DFT results

SrMg3ZnO5 (Cm) by MACE-MPA-0 (machine-learned potential) -> Debye temperature (elastic) 508.8 K
α-BiFeO<sub>3</sub>, Hf<sub>Bi</sub>, 1/6 substitution by HSE12 (remark: doubtful: the run may have ended in a false, metastable or unconverged electronic or spin state) -> calculated widest band gap in the vicinity of the Fermi level 1.132 eV, calculated energy separation between the highest filled and lowest empty states 0.813 eV, largest single-site spin moment (m<sub>max</sub>) 4.204 μB
orthorhombic Ti-Fe-Ni compound Ti<sub>4</sub>FeNi (#65) by HISS -> calculated bandgap energy 0.00 eV
rhombohedral K<sub>2</sub>MgC<sub>2</sub>O<sub>6</sub> (#166), B<sub>C</sub>, 1/8 substitution by r2SCAN+D3(BJ) -> M<sub>tot</sub> per cell 1 μB, largest single-site spin moment (m<sub>max</sub>) 0.208 μB
Pb3S2Se (C2/c), As substituting for Se, 1 in 6 by optB88-vdW -> calculated widest band gap in the vicinity of the Fermi level 0.407 eV, calculated energy separation between the highest filled and lowest empty states 0.000 eV
Mg2Sc2Zr, (001) film, about 11 Å thick (on the ordered crystal's own axes), with Ag for the outermost Mg by DFT (r2SCAN) -> WF 3.85 eV
orthorhombic InAlBSb<sub>3</sub> (#44) by r2SCAN+D3(BJ) -> volume per atom 26.8 Å³/atom
tetragonal hafnium manganese phosphide (HfMn<sub>4</sub>P<sub>2</sub>) (#136), (0 0 1) slab, 9.0 Å thin film by DFT-LDA (remark: doubtful: it includes the strain energy of another functional's geometry) -> surface energy per unit area 3.21 J/m²